Crystal	Space group	Functional	Disagreement between the RPA's formation energy and the functional's [eV per atom]
orthorhombic Ir3SiZn2	Cmmm	derived from our DFT code (r²SCAN) and from the RPA on formation and cohesion (on r²SCAN's orbitals)	0.03
rock salt CTi	Fm-3m	derived from VASP (r²SCAN) and from the RPA on formation and cohesion (on r²SCAN's orbitals)	0.07
BiSc2O2	I4/mmm	derived from our DFT code (r²SCAN) and from the RPA on formation and cohesion (on r²SCAN's orbitals)	0.04
cubic CMg2	Fm-3m	derived from our DFT code (r²SCAN) and from the RPA on formation and cohesion (on r²SCAN's orbitals)	0.081